Computed values

According to r2SCAN+rVV10, a freestanding rutile-type TiO2 (P42/mnm) nanosheet with (110) faces and a thickness of 6 cation layers (2×1 cell, bare, doped with 1 N for O and 1 F for O per 38 Å² cell, dopants in the outermost cation layer) (remark: not checked against measurements) has a mean doping-induced bond-vector change in cation layer 1 from the dopant-side face of 0.12 angstrom, a mean doping-induced bond-vector change in cation layer 2 from the dopant-side face of 0.10 angstrom, a mean doping-induced bond-vector change in cation layer 3 from the dopant-side face of 0.06 angstrom, a mean doping-induced bond-vector change in cation layer 4 from the dopant-side face of 0.03 angstrom, a mean doping-induced bond-vector change in cation layer 5 from the dopant-side face of 0.01 angstrom and a mean doping-induced bond-vector change in cation layer 6 from the dopant-side face of 0.01 angstrom.
According to r2SCAN+rVV10, an m-ZrO2 (001) slab in vacuum (P21/c, 6 cation layers) (Gd-doped on Zr sites in a 2×1 cell, 2 Gd and 1 O vacancy per 54 Å² cell, bare, dopants in the middle layers) (remark: not checked against measurements; includes the doped film's leaving its phase) has a mean doping-induced bond-vector change in cation layer 1 from the surface, averaged over both faces of 0.21 angstrom, a mean doping-induced bond-vector change in cation layer 2 from the surface, averaged over both faces of 0.38 angstrom and a mean doping-induced bond-vector change in cation layer 3 from the surface, averaged over both faces of 0.66 angstrom.
According to r2SCAN+rVV10, a freestanding rutile-type TiO2 (P42/mnm) nanosheet with (110) faces and a thickness of 6 cation layers (2 × 1 lateral supercell, no passivation, Al_Ti ×1 and F_O ×1 per 38 Å² cell, dopants in the second cation plane) (remark: not checked against measurements) has a mean doping-induced bond-vector change in cation layer 1 from the dopant-side face of 0.06 angstrom, a mean doping-induced bond-vector change in cation layer 2 from the dopant-side face of 0.13 angstrom, a mean doping-induced bond-vector change in cation layer 3 from the dopant-side face of 0.07 angstrom, a mean doping-induced bond-vector change in cation layer 4 from the dopant-side face of 0.04 angstrom, a mean doping-induced bond-vector change in cation layer 5 from the dopant-side face of 0.02 angstrom and a mean doping-induced bond-vector change in cation layer 6 from the dopant-side face of 0.01 angstrom.
According to r2SCAN+rVV10, a t-ZrO2 (101) slab in vacuum (P42/nmc, 6 cation layers) (Miller indices referred to the 3.6 × 3.6 × 5.2 Å cell, unpassivated, 1 Ce_Zr per 45 Å² surface cell, dopants in the outermost cation layer) (remark: not checked against measurements) has a mean doping-induced bond-vector change in cation layer 1 from the dopant-side face of 0.17 angstrom, a mean doping-induced bond-vector change in cation layer 2 from the dopant-side face of 0.03 angstrom, a mean doping-induced bond-vector change in cation layer 3 from the dopant-side face of 0.01 angstrom, a mean doping-induced bond-vector change in cation layer 4 from the dopant-side face of 0.01 angstrom, a mean doping-induced bond-vector change in cation layer 5 from the dopant-side face of 0.01 angstrom and a mean doping-induced bond-vector change in cation layer 6 from the dopant-side face of 0.04 angstrom.
At the r2SCAN+rVV10 level, an m-HfO2 (111) slab in vacuum (P21/c, 6 cation layers) (bare, Al_Hf and H_i co-doping, 1 and 1 per 49 Å² cell, dopants in the first cation layer at the surface) (remark: not checked against measurements) shows a mean doping-induced bond-vector change in cation layer 1 from the dopant-side face of 0.32 angstrom, a mean doping-induced bond-vector change in cation layer 2 from the dopant-side face of 0.08 angstrom, a mean doping-induced bond-vector change in cation layer 3 from the dopant-side face of 0.01 angstrom, a mean doping-induced bond-vector change in cation layer 4 from the dopant-side face of 0.01 angstrom, a mean doping-induced bond-vector change in cation layer 5 from the dopant-side face of 0.01 angstrom and a mean doping-induced bond-vector change in cation layer 6 from the dopant-side face of 0.00 angstrom.
According to r2SCAN+rVV10, an m-Hf0.5Zr0.5O2 (-111) slab in vacuum (P21/c, 6 cation layers) (Hf and Zr in alternate planes, 2×1 cell, bare, doped with 1 Si for Hf per 88 Å² cell, dopants in the outermost cation layer) (remark: not checked against measurements) has a mean doping-induced bond-vector change in cation layer 1 from the dopant-side face of 0.38 angstrom, a mean doping-induced bond-vector change in cation layer 2 from the dopant-side face of 0.09 angstrom, a mean doping-induced bond-vector change in cation layer 3 from the dopant-side face of 0.04 angstrom, a mean doping-induced bond-vector change in cation layer 4 from the dopant-side face of 0.01 angstrom, a mean doping-induced bond-vector change in cation layer 5 from the dopant-side face of 0.00 angstrom and a mean doping-induced bond-vector change in cation layer 6 from the dopant-side face of 0.00 angstrom.
At the r2SCAN+rVV10 level, a polar o-phase (Pca21) Hf0.5Zr0.5O2 (001) film with 6 layers of metal ions and vacuum on both sides (polar axis c, Hf and Zr in alternate planes, 1×2 cell, with 2 × (OH⁻ added on the positive face and H⁺ added on the negative face), doped with 2 N for O and 1 O vacancy per 53 Å² cell, dopants in the middle layers) (remark: not checked against measurements; includes the doped film's leaving its phase) shows a mean change on doping in the bond vectors of cation layer 1, counted from the polarization's positive face of 0.29 angstrom, a mean change on doping in the bond vectors of cation layer 2, counted from the polarization's positive face of 0.30 angstrom, a mean change on doping in the bond vectors of cation layer 3, counted from the polarization's positive face of 0.31 angstrom, a mean change on doping in the bond vectors of cation layer 4, counted from the polarization's positive face of 0.40 angstrom, a mean change on doping in the bond vectors of cation layer 5, counted from the polarization's positive face of 0.62 angstrom and a mean change on doping in the bond vectors of cation layer 6, counted from the polarization's positive face of 0.60 angstrom.
According to r2SCAN+rVV10, an m-ZrO2 (001) slab in vacuum (P21/c, 6 cation layers) (1 Y (on Zr) + 1 H (interstitial) per 54 Å² 2×1 cell, clean faces, dopants in the first cation layer) (remark: not checked against measurements) has a mean doping-induced bond-vector change in cation layer 1 from the dopant-side face of 0.17 angstrom, a mean doping-induced bond-vector change in cation layer 2 from the dopant-side face of 0.09 angstrom, a mean doping-induced bond-vector change in cation layer 3 from the dopant-side face of 0.03 angstrom, a mean doping-induced bond-vector change in cation layer 4 from the dopant-side face of 0.01 angstrom, a mean doping-induced bond-vector change in cation layer 5 from the dopant-side face of 0.01 angstrom and a mean doping-induced bond-vector change in cation layer 6 from the dopant-side face of 0.01 angstrom.
At the r2SCAN+rVV10 level, a t-Hf0.5Zr0.5O2 (101) slab in vacuum (P42/nmc, 6 cation layers) (indexed on a 3.6 × 3.6 × 5.2 Å cell, Hf and Zr in alternate planes, with 2 H2O taken up on each face, doped with 1 Sr for Hf and 1 O vacancy per 45 Å² cell, dopants in the outermost cation layer at the face with the higher vacuum level before doping) (remark: not checked against measurements; sensitive to the arrangement of H) shows a mean change on doping in the bond vectors of cation layer 1, counted from the face with the higher vacuum level before doping of 0.42 angstrom, a mean change on doping in the bond vectors of cation layer 2, counted from the face with the higher vacuum level before doping of 0.18 angstrom, a mean change on doping in the bond vectors of cation layer 3, counted from the face with the higher vacuum level before doping of 0.06 angstrom, a mean change on doping in the bond vectors of cation layer 4, counted from the face with the higher vacuum level before doping of 0.02 angstrom, a mean change on doping in the bond vectors of cation layer 5, counted from the face with the higher vacuum level before doping of 0.00 angstrom and a mean change on doping in the bond vectors of cation layer 6, counted from the face with the higher vacuum level before doping of 0.00 angstrom.
At the r2SCAN+rVV10 level, a free-standing (001) film of 6 cation layers cut from polar orthorhombic (Pca21) Hf0.5Zr0.5O2 (polar axis c, Hf and Zr in alternate planes, 1×2 cell, with 2 × (OH⁻ added on the positive face and H⁺ added on the negative face), doped with 2 Nd for Hf and 1 O vacancy per 53 Å² cell, dopants in the outermost cation layer at the polarization's positive face) (remark: not checked against measurements; includes a lasting rearrangement of the host) shows a mean change on doping in the bond vectors of cation layer 1, counted from the polarization's positive face of 0.81 angstrom, a mean change on doping in the bond vectors of cation layer 2, counted from the polarization's positive face of 0.24 angstrom, a mean change on doping in the bond vectors of cation layer 3, counted from the polarization's positive face of 0.08 angstrom, a mean change on doping in the bond vectors of cation layer 4, counted from the polarization's positive face of 0.03 angstrom, a mean change on doping in the bond vectors of cation layer 5, counted from the polarization's positive face of 0.01 angstrom and a mean change on doping in the bond vectors of cation layer 6, counted from the polarization's positive face of 0.01 angstrom.
At the r2SCAN+rVV10 level, a polar o-phase (Pca21) HfO2 (100) film with 6 layers of metal ions and vacuum on both sides (polarization along c, 1×2 supercell of 51 Å², unpassivated, 2 Nd on Hf sites plus 1 V_O, dopants in the central layers) (remark: not checked against measurements; the doped film is only metastable) shows a mean doping-induced bond-vector change in cation layer 1 from the surface, averaged over both faces of 0.21 angstrom, a mean doping-induced bond-vector change in cation layer 2 from the surface, averaged over both faces of 0.26 angstrom and a mean doping-induced bond-vector change in cation layer 3 from the surface, averaged over both faces of 0.26 angstrom.
According to r2SCAN+rVV10, a polar o-phase (Pca21) HfO2 (010) film with 6 layers of metal ions and vacuum on both sides (polar axis c, 2×1 cell, bare, doped with 1 Si for Hf per 53 Å² cell, dopants in the outermost cation layer at the face with the higher vacuum level before doping) (remark: not checked against measurements) has a mean change on doping in the bond vectors of cation layer 1, counted from the face with the higher vacuum level before doping of 0.44 angstrom, a mean change on doping in the bond vectors of cation layer 2, counted from the face with the higher vacuum level before doping of 0.23 angstrom, a mean change on doping in the bond vectors of cation layer 3, counted from the face with the higher vacuum level before doping of 0.06 angstrom, a mean change on doping in the bond vectors of cation layer 4, counted from the face with the higher vacuum level before doping of 0.02 angstrom, a mean change on doping in the bond vectors of cation layer 5, counted from the face with the higher vacuum level before doping of 0.01 angstrom and a mean change on doping in the bond vectors of cation layer 6, counted from the face with the higher vacuum level before doping of 0.01 angstrom.